magnesium platinum neptunium oxide (Mg2PtNpO8) in Cmmm / r2SCAN / ω_p 0.28 eV / Fermi velocity v_F (rms) 0.48 ×10⁵ m/s / resistivity–mean free path product (ρλ) 359 ×10⁻¹⁶ Ω m² / min. plasma freq. 0.13 eV / highest plasma frequency ω_p in any direction 0.40 eV / ρλ product along the best axis 221 ×10⁻¹⁶ Ω m²
Rh-Pt-Ag compound Rh2Pt8Ag in C2/m / r2SCAN / ω_p 4.34 eV / Fermi velocity v_F (rms) 2.94 ×10⁵ m/s / resistivity–mean free path product (ρλ) 9.24 ×10⁻¹⁶ Ω m² / min. plasma freq. 4.01 eV / highest plasma frequency ω_p in any direction 4.67 eV / ρλ product along the best axis 8.03 ×10⁻¹⁶ Ω m²
Ba-La-Zn compound BaLa5Zn4 in P4/mmm / r2SCAN / ω_p 2.86 eV / Fermi velocity v_F (rms) 3.24 ×10⁵ m/s / resistivity–mean free path product (ρλ) 22.8 ×10⁻¹⁶ Ω m² / min. plasma freq. 1.48 eV / highest plasma frequency ω_p in any direction 3.35 eV / ρλ product along the best axis 17.6 ×10⁻¹⁶ Ω m²
BaCeTi2O5 in P4/mmm / r²SCAN+U / ω_p 2.25 eV / Fermi velocity v_F (rms) 3.04 ×10⁵ m/s / resistivity–mean free path product (ρλ) 31.0 ×10⁻¹⁶ Ω m² / min. plasma freq. 1.14 eV / highest plasma frequency ω_p in any direction 2.63 eV / ρλ product along the best axis 23.3 ×10⁻¹⁶ Ω m²